When ordered BeSnSb$_{0.5}$P$_{1.5}$ (No. 5) is calculated with BSE on r2SCAN, the Be K-edge XLD is 1.53 Mb and the redshift of the first beryllium K-edge peak from the conduction band onset by the Bethe-Salpeter equation is -2.5 eV.

We ran BSE on r2SCAN on Zn$_{3}$BeS$_{4}$ (No. 160) and found that its Be K-edge XLD is 8.25 Mb and its redshift of the first beryllium K-edge peak from the conduction band onset by the Bethe-Salpeter equation is 0.7 eV.

When BeSiAsP (Cc) is calculated with BSE on r2SCAN, the Be K-edge XLD is 1.30 Mb and the redshift of the first beryllium K-edge peak from the conduction band onset by the Bethe-Salpeter equation is -2.2 eV.

We ran BSE on r2SCAN on potassium fluoroberyllate (No. 62) and found that its Be K-edge XLD is 4.10 Mb and its redshift of the first beryllium K-edge peak from the conduction band onset by the Bethe-Salpeter equation is 0.9 eV.

When BeIn$_{2}$S$_{4}$ (No. 121) is calculated with BSE on r2SCAN, the Be K-edge XLD is 8.36 Mb and the redshift of the first beryllium K-edge peak from the conduction band onset by the Bethe-Salpeter equation is -2.0 eV.

We ran BSE on r2SCAN on ScBe$_{3}$As$_{3}$ (No. 148) and found that its Be K-edge XLD is 2.22 Mb and its redshift of the first beryllium K-edge peak from the conduction band onset by the Bethe-Salpeter equation is -3.0 eV.

We ran BSE on r2SCAN on CuBe2GaTe4 (I-4) and found that its Be K-edge XLD is 3.46 Mb and its redshift of the first beryllium K-edge peak from the conduction band onset by the Bethe-Salpeter equation is -1.3 eV.